DFT results

Formula  System  Theory  Remark  Reaction barrier measured from the adsorbed reactant [eV]
surface reaction Mo((CH3)3CN)2(N(CH3)2)2* -> Mo(CH3C(CH2)(CH3)N)((CH3)3CN)(N(CH3)2)2* + H* on CH3/Mo(321) at 5.4 CH3 per nm²  1.67 nm² cell  r2SCAN+rVV10//rev-vdW-DF2  the same calculation in rev-vdW-DF2 missed its lab check on clean surfaces' barriers; the layer rearranges into a higher form than its reference, and a lower one may exist; an adsorbed state may be short-lived; the search may have missed a lower arrangement of the layer  0.55